Computed values

Crystal; Theory; Minimum distance across the interface d_min [Å]; Interface dipole Δ [eV]
ZrSi2(010)/IrAs3(100) interface; r2SCAN+rVV10; 2.32; -1.63